Computed values

## SiHCl2 adsorbed on Si-terminated CoSi2(111) precovered with 0.7 iPr-dad per nm², 1.49 nm² cell, iPr-dad: 1,4-diisopropyl-1,4-diazabutadiene
rev-vdW-DF2 results
net atoms-in-molecules (AIM) charge of the adsorbate: -0.21 e
ΔWF on adsorption: 0.43 eV
maximum harmonic vibrational wavenumber of the adsorbate: 2093 cm-1

## C$_2$H$_4$ on clean β-Si$_3$N$_4$(0001), coverage 0.67 per nm², intact
r2SCAN+rVV10 results
remark: the surface is metastable, as it has a lower form
net QTAIM charge of the adsorbate: -0.25 e
adsorption-induced change in vacuum level, ΔE$_{vac}$: -0.33 eV

## OH on the GaN(0001) surface with three Cl atoms per four top-layer Ga, coverage 0.95 per nm², intact
r2SCAN+rVV10 results
remark: the slab has an unscreened polarization field; at best metastable, as a reacted form is lower in r2SCAN+rVV10
net QTAIM charge of the adsorbate: -0.33 e
adsorption-induced change in vacuum level, ΔE$_{vac}$: 0.06 eV
magnitude of the net Hirshfeld spin moment on the adsorbate: 0.46 Bohr magnetons

## SiHI2 adsorbed on Ni/Si-terminated NiSi(111) precovered with 5.2 I per nm², 1.16 nm² cell
rev-vdW-DF2 results
remark: the layer rearranges into a higher form than its reference, and a lower one may exist; an adsorbed state may be short-lived
net atoms-in-molecules (AIM) charge of the adsorbate: -0.03 e
ΔWF on adsorption: -0.16 eV
maximum harmonic vibrational wavenumber of the adsorbate: 2079 cm-1

## OH adsorbed on Si-terminated IrSi(011) (axes b < a < c) precovered with 15.3 Si per nm², 1.57 nm² cell
rev-vdW-DF2 results
remark: the layer is metastable
net atoms-in-molecules (AIM) charge of the adsorbate: -0.82 e
ΔWF on adsorption: -0.10 eV
maximum harmonic vibrational wavenumber of the adsorbate: 3680 cm-1

## pyridine adsorbed on bare Ru(10-10), coverage 1.09 per nm², intact
r2SCAN+rVV10 results
net QTAIM charge of the adsorbate: -0.81 e
adsorbate-induced work-function shift, Δφ: -0.75 eV

## adsorbed SiH$_3$SiH$_2$ on Ir(111) bearing 1.9 preadsorbed 1,1,1,5,5,5-hexafluoroacetylacetonate (hfac) groups per nm², 1.61 nm² cell, hfac: hexafluoroacetylacetonate
rev-vdW-DF2 results
remark: an adsorbed state may be short-lived; only a state on top of the layer, and a chemisorbed one may have been missed
net atoms-in-molecules (AIM) charge of the adsorbate: 0.26 e
ΔWF on adsorption: -1.03 eV
maximum harmonic vibrational wavenumber of the adsorbate: 2214 cm-1

## CF$_4$ adsorbate on the (110) face of fluorinated rutile SnO$_2$, 4.7 terminal F/nm² and 4.7 bridging F/nm², coverage 0.78 per nm², intact
r2SCAN+rVV10 results
net QTAIM charge of the adsorbate: 0.00 e
adsorption-induced change in vacuum level, ΔE$_{vac}$: -0.07 eV

## XeF$_2$ on hydroxylated bixbyite In$_2$O$_3$(111) with 3.4 bridging OH per nm², coverage 0.56 per nm², intact
r2SCAN+rVV10 results
remark: at best metastable, as a reacted form is lower in r2SCAN+rVV10
net QTAIM charge of the adsorbate: -0.04 e
adsorption-induced change in vacuum level, ΔE$_{vac}$: 0.03 eV

## O$_2$ adsorption complex on clean Cu(110), coverage 0.93 per nm², intact
r2SCAN+rVV10 results
remark: at best metastable, as a reacted form is lower in r2SCAN+rVV10
net QTAIM charge of the adsorbate: -1.23 e
adsorbate-induced work-function shift, Δφ: 0.34 eV
magnitude of the net Hirshfeld spin moment on the adsorbate: 0.00 Bohr magnetons

## TiCl$_4$ on the Al-terminated (110) surface of Al$_3$Ti precovered with 17.1 H/nm², 1.4 nm² cell
rev-vdW-DF2 results
remark: an adsorbed state may be short-lived; the search may have missed a lower arrangement of the layer
net atoms-in-molecules (AIM) charge of the adsorbate: -0.83 e
ΔWF on adsorption: 0.70 eV
maximum harmonic vibrational wavenumber of the adsorbate: 439 cm-1

## N2 adsorbed on Mo(110) precovered with 4.5 N(CH3)2 per nm², 1.12 nm² cell
rev-vdW-DF2 results
net atoms-in-molecules (AIM) charge of the adsorbate: -1.44 e
ΔWF on adsorption: 0.12 eV
maximum harmonic vibrational wavenumber of the adsorbate: 1108 cm-1

## SiH$_2$I on the Si-terminated (110) surface of Mo$_3$Si precovered with 5.9 I/nm², 1.35 nm² cell
rev-vdW-DF2 results
net atoms-in-molecules (AIM) charge of the adsorbate: -0.16 e
ΔWF on adsorption: 0.17 eV
maximum harmonic vibrational wavenumber of the adsorbate: 2156 cm-1

## CH$_2$C(CH)NH$_2$ adsorbed on Al/Cu-terminated θ-CuAl$_2$ (101) slab
rev-vdW-DF2 results
remark: the surface itself rearranges
net atoms-in-molecules (AIM) charge of the adsorbate: -1.24 e
Δφ on adsorption at 1.41 nm² per adsorbate: -0.60 eV
maximum harmonic vibrational wavenumber of the adsorbate: 3576 cm-1

## NH$_3$ adsorbed on the MeCp-precovered Rh(211) surface (1.7 MeCp/nm²), 1.78 nm² cell
rev-vdW-DF2 results
remark: the layer has a lower arrangement that the search missed
net atoms-in-molecules (AIM) charge of the adsorbate: 0.15 e
ΔWF on adsorption: -0.37 eV
maximum harmonic vibrational wavenumber of the adsorbate: 3441 cm-1

## MoCl$_5$ adsorbed on amorphous HfO$_2$ with 6.7 F per nm², coverage 0.84 per nm², intact
r2SCAN+rVV10 results
remark: partly dissociated, with a bond stretched by over 18%; one small patch, and a learned potential made the glass; the surface is metastable, as it has a lower form; a bond of the surface opens
net QTAIM charge of the adsorbate: -0.52 e
adsorption-induced change in vacuum level, ΔE$_{vac}$: 0.78 eV
magnitude of the net Hirshfeld spin moment on the adsorbate: 1.05 Bohr magnetons